Simulation summary

## CH$_{3}$CH$_{2}$CHCH$_{2}$* on Mo(110)
rev-vdW-DF2 results
shortest C–Mo bond length between adsorbate and surface: 2.18 Å
shortest H–Mo bond length between adsorbate and surface: 2.03 Å
length of the longest C-H bond within the adsorbed species: 1.16 Å
longest C–C bond in the adsorbed species: 1.53 Å